| Compound | Space group | Case | measured | Functional | Remark | Static dielectric constant |
|---|---|---|---|---|---|---|
| Mg3V2O8 | Cmce | uniaxial ε_[001] = +3.6%, ε⊥ = 0 | unstrained Mg3V2O8 (Cmce): static permittivity 9.4 (ceramic, microwave frequency) | PBEsol | - | 10.3 |
| B2 KH | - | +2.4% (001) biaxial strain, out-of-plane dimension fixed | - | r²SCAN | - | 11.5 |
| MgCdZnS3 | R3m | uniaxial strain ε = -2% along [11-20] | - | r²SCAN | - | 8.0 |
| Be3Zn3Se5Te | P3m1 | - | - | PBEsol | doubtful | 9.3 |
| Rb2SnCd2Te4 | C2/m | - | - | PBEsol | - | 23.4 |
| NaKTl2Br4 | Cmmm | - | - | PBEsol | - | 11.9 |
| Ag2GaBO4 | I-4 | - | - | PBEsol | doubtful | 12.4 |
| wolframite-type GaNbO4 | - | - | - | PBEsol | - | 26.1 |
| Mg3Nb2O8 | R-3m | - | - | r²SCAN | - | 8.4 |
| BeCdO2 | I-42d | pressure: 12 GPa | - | r²SCAN | - | 10.9 |
| NaRb2TlF6 | R-3 | - | - | PBEsol | - | 10.2 |
| CaMg5Se6 | C2/m | +0.5% isotropic strain within the (100) plane | - | PBEsol | - | 18.0 |